1. excess Ir atom in non-crystalline HfSiO4, q = +1 e, averaged over the simulation cells: r²SCAN (remark: a learned potential made the glass) E_strain(TS) of the amorphous host, migration 1.93 eV